compound	case	theory	remark	work function shift relative to the uncoated surface [eV]
pristine (111) facet of Cu	ordered monolayer of the thiol C11H24S (R-SH → RS* + ½ H2, R = undecyl), molecular coverage 4.55 nm⁻², 1 per periodic cell	rev-vdW-DF2	this kind of calculation missed its lab check; without the metal adatoms that real thiolates bind; such changes were mostly too negative	-1.17
pristine (110) facet of Mo	ordered monolayer of the carboxylic acid C13H23F3O2 (R-COOH → RCOO* + ½ H2, R = 12,12,12-trifluorododecyl), molecular coverage 3.58 nm⁻², 1 per periodic cell	r2SCAN+rVV10 on rev-vdW-DF2 geometries	this kind of calculation missed its lab check; such changes were mostly too negative; a carboxylate has bent over, and binds through its carbon too	-0.05